Q: What does r²SCAN+rVV10 shifted to the HSE06 gap give for Tl₅Hg₂I₄Br₅ in #140?
A: The refractive index at 589 nm (across c) is 2.51 and the refractive index at 589 nm (along c) is 2.55.

Task: estimate the r²SCAN shifted to the HSE06 gap result for Cs₂Pb(CO₃)₂ in #166.
Answer: refractive index at 589 nm (across c) 1.81 and refractive index at 589 nm (along c) 1.65

Task: estimate the r²SCAN+rVV10 shifted to the HSE06 gap result for K2MgSnPo4 in I-42m.
Answer: refractive index at 589 nm (across c) 3.86 and refractive index at 589 nm (along c) 4.47

Task: estimate the r²SCAN shifted to the HSE06 gap result for Cu₃ScO₆ in #65.
Answer: refractive index at 589 nm (along a) 3.87, refractive index at 589 nm (along b) 4.16 and refractive index at 589 nm (along c) 4.09

Task: estimate the r²SCAN+rVV10 shifted to the HSE06 gap result for SmYO2Br2 in P4mm.
Answer: refractive index at 589 nm (across c) 2.07 and refractive index at 589 nm (along c) 1.98

Q: What does r²SCAN+U shifted to the HSE06 gap give for NaLiCe₂Br₈ in #10?
A: The refractive index at 589 nm (at 39° from a) is 1.70, the refractive index at 589 nm (along b) is 1.74 and the refractive index at 589 nm (at 42° from c) is 1.77.

Q: What does r²SCAN+U shifted to the HSE06 gap give for InUI6 in R-3?
A: The refractive index at 589 nm (across c) is 2.43 and the refractive index at 589 nm (along c) is 2.47.

Q: What does r²SCAN+U shifted to the HSE06 gap give for Na₃CoPd₃O₈ in #12?
A: The refractive index at 589 nm (nearly perpendicular to the ab plane) is 2.39, the refractive index at 589 nm (at 3° from b) is 3.00 and the refractive index at 589 nm (at 4° from a) is 3.58.